At the scalar-relativistic ωB97M-V level, an isolated pair of neutral K and I atoms (lowest electronic state found, relative to the separate atoms) (remark: not checked against measurements) shows an interaction energy (1.2 Å apart) of 90.66 eV, an interaction energy (1.3 Å apart) of 63.00 eV, an interaction energy (1.4 Å apart) of 44.06 eV, an interaction energy (1.5 Å apart) of 31.37 eV, an interaction energy (1.6 Å apart) of 22.51 eV and an interaction energy (1.8 Å apart) of 10.96 eV. According to scalar-relativistic PBE0, an isolated neutral Na–Zn atom pair (lowest electronic state found, relative to the separate atoms) (remark: not checked against measurements) has an interaction energy (0.45 Å apart) of 892.5 eV, an interaction energy (0.5 Å apart) of 655.7 eV, an interaction energy (0.6 Å apart) of 376.9 eV, an interaction energy (0.7 Å apart) of 231.6 eV, an interaction energy (0.8 Å apart) of 143.3 eV and an interaction energy (0.9 Å apart) of 87.37 eV. At the scalar-relativistic Hartree-Fock level, an isolated pair of neutral Br and Au atoms (lowest electronic state found, relative to the separate atoms) (remark: not checked against measurements) shows an interaction energy (0.35 Å apart) of 9457.7 eV, an interaction energy (0.4 Å apart) of 6521.3 eV, an interaction energy (0.45 Å apart) of 4603.1 eV, an interaction energy (0.5 Å apart) of 3274.4 eV, an interaction energy (0.6 Å apart) of 1734.7 eV and an interaction energy (0.7 Å apart) of 997.5 eV. According to scalar-relativistic r2SCAN, an isolated neutral Ar–Ba atom pair (lowest electronic state found, relative to the separate atoms) (remark: not checked against measurements) has an interaction energy (0.25 Å apart) of 10265.7 eV, an interaction energy (0.3 Å apart) of 6700.2 eV, an interaction energy (0.35 Å apart) of 4517.7 eV, an interaction energy (0.4 Å apart) of 3178.4 eV, an interaction energy (0.45 Å apart) of 2316.7 eV and an interaction energy (0.5 Å apart) of 1734.5 eV. At the scalar-relativistic PBE0 level, an isolated pair of neutral Pd and Lu atoms (lowest electronic state found, relative to the separate atoms) (remark: not checked against measurements) shows an interaction energy (0.35 Å apart) of 10816.4 eV, an interaction energy (0.4 Å apart) of 7383.5 eV, an interaction energy (0.45 Å apart) of 5131.5 eV, an interaction energy (0.5 Å apart) of 3595.1 eV, an interaction energy (0.6 Å apart) of 1901.4 eV and an interaction energy (0.7 Å apart) of 1076.3 eV. At the scalar-relativistic Hartree-Fock level, an isolated pair of neutral He and Br atoms (lowest electronic state found, relative to the separate atoms) (remark: not checked against measurements) shows an interaction energy (1.3 Å apart) of 6.619 eV, an interaction energy (1.4 Å apart) of 4.823 eV, an interaction energy (1.5 Å apart) of 3.517 eV, an interaction energy (1.6 Å apart) of 2.562 eV, an interaction energy (1.8 Å apart) of 1.349 eV and an interaction energy (2 Å apart) of 0.700 eV. According to scalar-relativistic MP2, an isolated pair of neutral Re and Pt atoms (lowest electronic state found, relative to the separate atoms) (remark: not checked against measurements; lacks spin-orbit coupling, which matters here; less sure, as one determinant describes the pair poorly) has an interaction energy (2.2 Å apart) of -3.100 eV. According to scalar-relativistic PBE0, an isolated neutral Ru–Hg atom pair (lowest electronic state found, relative to the separate atoms) (remark: not checked against measurements) has an interaction energy (0.4 Å apart) of 7942.5 eV, an interaction energy (0.45 Å apart) of 5528.1 eV, an interaction energy (0.5 Å apart) of 3952.6 eV, an interaction energy (0.6 Å apart) of 2173.8 eV, an interaction energy (0.7 Å apart) of 1258.0 eV and an interaction energy (0.8 Å apart) of 739.6 eV. At the scalar-relativistic PBE0 level, an isolated neutral Co–Hf atom pair (lowest electronic state found, relative to the separate atoms) (remark: not checked against measurements) shows an interaction energy (0.7 Å apart) of 677.3 eV, an interaction energy (0.8 Å apart) of 372.5 eV and an interaction energy (0.9 Å apart) of 211.0 eV. According to scalar-relativistic CCSD(T), an isolated neutral S–Y atom pair (lowest electronic state found, relative to the separate atoms) (remark: not checked against measurements) has an interaction energy (0.5 Å apart) of 1206.4 eV, an interaction energy (0.6 Å apart) of 686.2 eV, an interaction energy (0.7 Å apart) of 427.5 eV, an interaction energy (0.8 Å apart) of 280.3 eV, an interaction energy (0.9 Å apart) of 185.7 eV and an interaction energy (1 Å apart) of 121.8 eV. According to scalar-relativistic CCSD(T), an isolated pair of neutral As and Hf atoms (lowest electronic state found, relative to the separate atoms) (remark: not checked against measurements; lacks spin-orbit coupling, which matters here) has an interaction energy (1.8 Å apart) of 2.267 eV and an interaction energy (2 Å apart) of -1.818 eV. At the scalar-relativistic LDA level, an isolated neutral Ne–S atom pair (lowest electronic state found, relative to the separate atoms) (remark: not checked against measurements) shows an interaction energy (0.8 Å apart) of 85.36 eV, an interaction energy (0.9 Å apart) of 50.70 eV, an interaction energy (1 Å apart) of 30.86 eV, an interaction energy (1.1 Å apart) of 19.20 eV, an interaction energy (1.2 Å apart) of 12.20 eV and an interaction energy (1.3 Å apart) of 7.917 eV. According to scalar-relativistic r2SCAN, an isolated neutral Ne–Sb atom pair (lowest electronic state found, relative to the separate atoms) (remark: not checked against measurements) has an interaction energy (0.2 Å apart) of 9261.3 eV, an interaction energy (0.25 Å apart) of 5700.9 eV, an interaction energy (0.3 Å apart) of 3762.8 eV, an interaction energy (0.35 Å apart) of 2625.4 eV, an interaction energy (0.4 Å apart) of 1882.7 eV and an interaction energy (0.45 Å apart) of 1362.9 eV. According to scalar-relativistic ωB97M-V, an isolated pair of neutral F and Kr atoms (lowest electronic state found, relative to the separate atoms) (remark: not checked against measurements) has an interaction energy (1.6 Å apart) of 3.307 eV, an interaction energy (1.8 Å apart) of 1.197 eV, an interaction energy (2 Å apart) of 0.333 eV, an interaction energy (2.2 Å apart) of 0.029 eV and an interaction energy (2.4 Å apart) of -0.055 eV. According to scalar-relativistic ωB97M-V, an isolated system of two neutral yttrium atoms (lowest electronic state found, relative to the separate atoms) (remark: not checked against measurements) has an interaction energy (0.7 Å apart) of 757.0 eV, an interaction energy (0.8 Å apart) of 480.6 eV, an interaction energy (0.9 Å apart) of 312.7 eV, an interaction energy (1 Å apart) of 205.9 eV, an interaction energy (1.1 Å apart) of 137.3 eV and an interaction energy (1.2 Å apart) of 91.66 eV. According to scalar-relativistic r2SCAN, an isolated pair of neutral Se and W atoms (lowest electronic state found, relative to the separate atoms) (remark: not checked against measurements; lacks spin-orbit coupling, which matters here) has an interaction energy (1.6 Å apart) of 9.363 eV, an interaction energy (1.8 Å apart) of 0.304 eV, an interaction energy (2 Å apart) of -2.972 eV and an interaction energy (2.2 Å apart) of -3.992 eV. At the scalar-relativistic ωB97M-V level, an isolated pair of neutral Sb and Ba atoms (lowest electronic state found, relative to the separate atoms) (remark: not checked against measurements) shows an interaction energy (0.35 Å apart) of 10141.6 eV, an interaction energy (0.4 Å apart) of 7089.1 eV, an interaction energy (0.45 Å apart) of 5082.1 eV, an interaction energy (0.5 Å apart) of 3737.7 eV, an interaction energy (0.6 Å apart) of 2069.4 eV and an interaction energy (0.7 Å apart) of 1239.3 eV. At the scalar-relativistic LDA level, an isolated neutral Xe–Tl atom pair (lowest electronic state found, relative to the separate atoms) (remark: not checked against measurements; lacks spin-orbit coupling, which matters here) shows an interaction energy (3.25 Å apart) of -0.157 eV and an interaction energy (3.5 Å apart) of -0.165 eV. According to scalar-relativistic MP2, an isolated neutral P–Pb atom pair (lowest electronic state found, relative to the separate atoms) (remark: not checked against measurements) has an interaction energy (0.5 Å apart) of 1796.1 eV, an interaction energy (0.6 Å apart) of 1021.0 eV, an interaction energy (0.7 Å apart) of 616.4 eV, an interaction energy (0.8 Å apart) of 375.9 eV and an interaction energy (0.9 Å apart) of 232.2 eV. According to scalar-relativistic r2SCAN, an isolated pair of neutral N and Cr atoms (lowest electronic state found, relative to the separate atoms) (remark: not checked against measurements) has an interaction energy (0.1 Å apart) of 12037.0 eV, an interaction energy (0.125 Å apart) of 8405.9 eV, an interaction energy (0.15 Å apart) of 6143.1 eV, an interaction energy (0.2 Å apart) of 3541.0 eV, an interaction energy (0.25 Å apart) of 2191.7 eV and an interaction energy (0.3 Å apart) of 1442.2 eV. According to scalar-relativistic Hartree-Fock, an isolated neutral H–Ir atom pair (lowest electronic state found, relative to the separate atoms) (remark: not checked against measurements) has an interaction energy (0.3 Å apart) of 514.1 eV, an interaction energy (0.35 Å apart) of 354.5 eV and an interaction energy (0.4 Å apart) of 251.6 eV. At the scalar-relativistic Hartree-Fock level, an isolated pair of neutral Ta atoms (lowest electronic state found, relative to the separate atoms) (remark: not checked against measurements; lacks spin-orbit coupling, which matters here) shows an interaction energy (1.1 Å apart) of 158.1 eV, an interaction energy (1.2 Å apart) of 97.18 eV, an interaction energy (1.3 Å apart) of 60.08 eV, an interaction energy (1.4 Å apart) of 37.19 eV, an interaction energy (1.5 Å apart) of 22.99 eV and an interaction energy (1.6 Å apart) of 14.06 eV. At the scalar-relativistic PBE0 level, an isolated pair of neutral Pt and Au atoms (lowest electronic state found, relative to the separate atoms) (remark: not checked against measurements; lacks spin-orbit coupling, which matters here) shows an interaction energy (1.2 Å apart) of 138.9 eV, an interaction energy (1.3 Å apart) of 89.27 eV, an interaction energy (1.4 Å apart) of 56.78 eV, an interaction energy (1.5 Å apart) of 35.68 eV, an interaction energy (1.6 Å apart) of 21.96 eV and an interaction energy (1.8 Å apart) of 7.119 eV. At the scalar-relativistic CCSD(T) level, an isolated neutral F–K atom pair (lowest electronic state found, relative to the separate atoms) (remark: not checked against measurements) shows an interaction energy (0.125 Å apart) of 8775.2 eV, an interaction energy (0.15 Å apart) of 6461.7 eV, an interaction energy (0.2 Å apart) of 3791.3 eV, an interaction energy (0.25 Å apart) of 2378.8 eV, an interaction energy (0.3 Å apart) of 1581.6 eV and an interaction energy (0.35 Å apart) of 1109.1 eV. According to scalar-relativistic ωB97M-V, an isolated system of two neutral chromium atoms (lowest electronic state found, relative to the separate atoms) (remark: not checked against measurements) has an interaction energy (0.5 Å apart) of 1048.7 eV, an interaction energy (0.6 Å apart) of 527.0 eV, an interaction energy (0.7 Å apart) of 275.0 eV, an interaction energy (0.8 Å apart) of 150.2 eV, an interaction energy (0.9 Å apart) of 84.61 eV and an interaction energy (1 Å apart) of 47.61 eV. At the scalar-relativistic ωB97M-V level, an isolated neutral He–Be atom pair (lowest electronic state found, relative to the separate atoms) (remark: not checked against measurements) shows an interaction energy (1.2 Å apart) of 2.650 eV, an interaction energy (1.3 Å apart) of 2.142 eV, an interaction energy (1.4 Å apart) of 1.760 eV, an interaction energy (1.5 Å apart) of 1.452 eV, an interaction energy (1.6 Å apart) of 1.194 eV and an interaction energy (1.8 Å apart) of 0.789 eV. According to scalar-relativistic Hartree-Fock, an isolated neutral Sb–Ir atom pair (lowest electronic state found, relative to the separate atoms) (remark: not checked against measurements) has an interaction energy (0.4 Å apart) of 8513.3 eV, an interaction energy (0.45 Å apart) of 5919.6 eV, an interaction energy (0.5 Å apart) of 4256.3 eV, an interaction energy (0.6 Å apart) of 2363.0 eV, an interaction energy (0.7 Å apart) of 1362.7 eV and an interaction energy (0.8 Å apart) of 808.2 eV. According to scalar-relativistic PBE0, an isolated neutral Ga–Bi atom pair (lowest electronic state found, relative to the separate atoms) (remark: not checked against measurements; lacks spin-orbit coupling, which matters here) has an interaction energy (1.1 Å apart) of 134.1 eV, an interaction energy (1.2 Å apart) of 84.75 eV, an interaction energy (1.3 Å apart) of 54.16 eV, an interaction energy (1.4 Å apart) of 34.78 eV, an interaction energy (1.5 Å apart) of 22.27 eV and an interaction energy (1.6 Å apart) of 14.09 eV. At the scalar-relativistic CCSD(T) level, an isolated neutral Si–Ge atom pair (lowest electronic state found, relative to the separate atoms) (remark: not checked against measurements) shows an interaction energy (0.5 Å apart) of 889.4 eV, an interaction energy (0.6 Å apart) of 510.8 eV, an interaction energy (0.7 Å apart) of 289.8 eV, an interaction energy (0.8 Å apart) of 170.2 eV, an interaction energy (0.9 Å apart) of 104.8 eV and an interaction energy (1 Å apart) of 67.11 eV. According to scalar-relativistic CCSD(T), an isolated neutral Sr–Hf atom pair (lowest electronic state found, relative to the separate atoms) (remark: not checked against measurements; lacks spin-orbit coupling, which matters here) has an interaction energy (1.8 Å apart) of 10.23 eV, an interaction energy (2 Å apart) of 5.115 eV, an interaction energy (2.2 Å apart) of 2.798 eV, an interaction energy (2.4 Å apart) of 1.604 eV, an interaction energy (2.6 Å apart) of 0.718 eV and an interaction energy (2.8 Å apart) of 0.269 eV. At the scalar-relativistic MP2 level, an isolated neutral Mn–Ta atom pair (lowest electronic state found, relative to the separate atoms) (remark: not checked against measurements; lacks spin-orbit coupling, which matters here; less sure, as one determinant describes the pair poorly) shows an interaction energy (1.1 Å apart) of 62.14 eV, an interaction energy (1.8 Å apart) of -1.766 eV and an interaction energy (2 Å apart) of 0.744 eV. According to scalar-relativistic CCSD(T), an isolated neutral H–Fe atom pair (lowest electronic state found, relative to the separate atoms) (remark: not checked against measurements; less sure, as one determinant describes the pair poorly) has an interaction energy (1.1 Å apart) of 0.763 eV, an interaction energy (1.2 Å apart) of -0.373 eV and an interaction energy (1.3 Å apart) of -1.057 eV.